With HSE06, we obtain for a Sn substitutional adjacent to an Al substitutional in diamond cubic silicon in Fd-3m, cubic (remark: Al_Si–Sn_Si(0) may not be converged) an E_bind (p-type limit, EF = Ev, positive = bound) of 0.17 eV and an E_bind (neutral defects, positive = bound) of 0.17 eV.
With r²SCAN with HSE06 band edges, we obtain for a vacant Al site in K2LiAlH6 in R-3m, rhombohedral (3b lattice site, (x, y, z) = (0, 0, 0.5), host decomposition phases as chemical reservoirs) (remark: further charges may be stable) a ΔEf(q = 0) with the Fermi energy at the VBM of 4.08 eV.
Calculations on a neutral As vacancy in NaMgAs in P4/nmm (As-rich) with r2SCAN yield an unrelaxed defect formation energy of 4.13 eV.
With r²SCAN+rVV10, we obtain for a stannite Cu2HgGeTe4(101) slab (outermost layer half a layer of Hg, subsurface Te) an isotropic surface stress f (tensile positive) of -0.1 N/m.
With r²SCAN+U, we obtain for a Na2NiCrF7(010) slab in Imma, orthorhombic (outermost layer half a layer of NaNiF, subsurface 2 F) a height of occupied surface states above the valence-band maximum (VBM) of 0.56 eV, an E_CBM − ESS (lowest unoccupied surface state) of 0.80 eV and an isotropic surface stress f (tensile positive) of 0.3 N/m.
With r²SCAN+rVV10, we obtain for a β-arsenic tritelluride(0001) slab (outermost layer Te, subsurface As) a cleavage energy Ecl of 22.9 meV/Å^2 and an isotropic surface stress f (tensile positive) of 0.3 N/m.
Calculations on a Rb2PaF7(10-1) slab in C2/c, monoclinic (outermost layer F, subsurface Rb) with r2SCAN yield an outward relaxation of surface F atoms relative to the slab center of -0.09 Å.
Calculations on diffusion of Si-site Sn via Si vacancies in 3C-silicon carbide (charge state -1, unpaired electrons: 1) with HSE06 (remark: The final single points moved r2SCAN's barrier by -0.13 eV, so it depends on the k-points, or on which electronic state a run finds; At the lowest form or the saddle a carrier is only weakly bound, and spreads over much of the supercell) yield an Em (3D) of 4.60 eV and a highest transition-state energy among solute hops of 3.76 eV.